Q: What does HSE06 give for a mercury-on-magnesium substitution in MgO (charge -1, spin 1/2, about Oh symmetry, nucleus: Mg with 6 O at 2.08 to 2.10 Å, 5.95 Å from the atom with the most spin, mean of 12 alike)?
A: The ²⁵Mg quadrupolar coupling constant CQ is -0.81 MHz and the Voronoi spin population of the atom is 0.001 electrons.

Q: What does HSE06 give for Mg on Al's site next to Zr on Al's site in wurtzite AlN (P63mc) (charge +1, spin 1/2, about Cs symmetry, nucleus: Mg with 4 N at 1.99 to 2.18 Å, part of the defect, 2.18 Å from the atom with the most spin)?
A: The ²⁵Mg quadrupolar coupling constant CQ is 19.1 MHz, the asymmetry parameter η is 0.33, the Voronoi spin population of the atom is 0.029 electrons, the s contribution to the site's PAW-sphere spin magnetisation is -0.003 electrons, the spin-up minus spin-down p occupation in the atom's PAW sphere is 0.008 electrons and the integrated d spin density inside the atomic PAW sphere is 0.005 electrons.